Calculated properties

Within PBE, neutral antisite phosphorus on the gold sublattice (P_Au) in AuAgSr2P2 (P-6m2) (supercell size: 24 atoms, reference: pure elements) is found to have an E_form of 1.32 eV.
A neutral Nb vacancy in NbP (I41md) (36-atom cell, Nb-rich) was studied in PBE (remark: doubtful), where its E_form equals 4.47 eV.
A neutral N interstitial in TiAl (P-6m2) (36-atom cell, Ti-rich) was studied in WC (remark: doubtful: it includes the strain energy of another functional's geometry), where its E_form equals -2.53 eV.
The neutral lithium interstitial (Li_i) in Na2BrCl (P4/mmm) (supercell size: 32 atoms, reference: pure elements) was studied in PBEsol, where its E_form equals 1.40 eV.
The neutral fluorine interstitial (F_i) in carbon (Fd-3m) (supercell size: 54 atoms, reference: pure elements) was studied in PBEsol, where its E_form equals 12.15 eV.
Within PBEsol, a neutral vacant manganese site (Va_Mn) in β-manganese(IV) oxide (24-atom cell, O-rich growth conditions) is found to have an E_form of 2.04 eV.
Neutral antisite phosphorus on the aluminum sublattice (P_Al) in AlGaP2 (P3m1) (supercell size: 36 atoms, reference: pure elements) was studied in r2SCAN, where its E_form equals 3.42 eV.
A neutral Zr vacancy (site 1 of 2) in Zr3SiO8 (Cmmm) (24-atom cell, from the pure elements) was studied in SevenNet-0 (machine-learned potential), where its E_form equals 13.72 eV.
Within PBE+D3(BJ), a neutral Al vacancy (site 3 of 3) in Ga3Al3AsSb5 (P1) (24-atom cell, from the pure elements) (remark: doubtful: it includes the strain energy of another functional's geometry) is found to have an E_form of 1.52 eV.
A neutral vacant oxygen site (Va_O) (site 5 of 5) in coesite (silicon(IV) oxide) (C2/c) (24-atom cell, O-rich growth conditions) was studied in r2SCAN, where its E_form equals 5.87 eV.
Neutral antisite tin on the germanium sublattice (Sn_Ge) (site 3 of 9) in SnGe9 (R3m) (30-atom cell, Sn-rich growth conditions) was studied in SevenNet-0 (machine-learned potential), where its E_form equals 0.18 eV.
Neutral antisite scandium on the yttrium sublattice (Sc_Y) in InSc2YN4 (P2/m) (supercell size: 32 atoms, reference: pure elements) was studied in PBE (remark: doubtful: it includes the strain energy of another functional's geometry), where its E_form equals -0.62 eV.